Simulation summary

With r²SCAN, we obtain for a neutral Fe vacancy (site 2 of 3) in Li4NbFe3O12 [P2] (40-atom cell) (remark: not the ground state) a mean radial displacement of the defect's first coordination shell (positive outward) of 0.221 Å and a maximum host-atom displacement of 0.428 Å.

With r2SCAN+rVV10, we obtain for Fe2CoNi4 [I4/mmm] a magnetization M of 1.5 μB per atom.

With LDA, we obtain for the (10-10) facet of NbMo2 [P-3m1] (15.5-Å-thick slab) (remark: doubtful: it includes the strain energy of another functional's geometry) a specific surface energy of 3.3 J/m2.

With HSE, we obtain for In2Al2PAs3 [Cmm2] a VRH shear modulus G of 38.12 GPa, a Hill-averaged Young's modulus of 96.86 GPa, a Poisson's ratio νH in the Hill approximation of 0.270, an empirical-model Hv of 5.756 GPa, an isotropic aggregate VP of 5.176 km/s and a vt (polycrystal) of 2.904 km/s.

With GGA-PBEsol, we obtain for a neutral vacant palladium site (Va_Pd) (next to 7 Ni and 5 Pd) in CoPd3Ni4 [Pm] (32-site supercell, all Δμ = 0 relative to the elemental phases) an E_f of 1.6 eV.

Calculations on Cu2CoBr4 [I-42m] with HSE yield an a-axis length of 5.794 Å, a lattice parameter c of 11.10 Å, a mass density of 4.505 g cm⁻³, a mean nearest-neighbor separation of 2.445 Å and a minimum nearest-neighbour distance of 2.430 Å.

With GGA-PBEsol, we obtain for a substitutional gallium impurity at the iron site (Ga_Fe) in tetrataenite (NiFe) (on 1 of 16 sublattice sites) a substitution energy of -0.7 eV.

Calculations on an aluminum substitutional (Al_Sn) in diamond cubic Sn (12.5% Al doping) with rSCAN yield a mean density of states in a window of roughly ±0.4 eV centred on EF of 0.372 states/eV per atom.